Q: What does GGA-PBE give for TiTa [Cmmm]?
A: The density of states at the Fermi energy is 1.866 states/eV per atom and the average vF is 3.408 10⁵ m/s.

Task: estimate the GGA-PBEsol result for Zr₃N [R-3c].
Answer: density of states at the Fermi energy 0.825 states/eV per atom, Voigt–Reuss–Hill shear modulus 69.21 GPa, E_Hill 178.6 GPa, single-crystal elastic constant C11 231.8 GPa, single-crystal elastic constant C12 95.95 GPa and single-crystal elastic constant C13 96.80 GPa